adsorbed iodine atom on a ruthenium (0001) surface already bearing 2.5 acetylacetonate groups per square nanometer, 1.59 nm² cell, acac: acetylacetonate by r2SCAN+rVV10//rev-vdW-DF2 (remark: the same calculation in rev-vdW-DF2 missed its lab check on clean surfaces) -> E_ads (negative if bound) -3.58 eV
SiH4 adsorbed on Ni/Si-terminated NiSi(111) precovered with 2.6 PF3 per nm², 1.16 nm² cell by optB88-vdW//rev-vdW-DF2 (remark: the same calculation in rev-vdW-DF2 missed its lab check on clean surfaces) -> E_ads (negative if bound) -0.38 eV, ΔE_ads relative to the clean surface (positive = weaker adsorption) -0.07 eV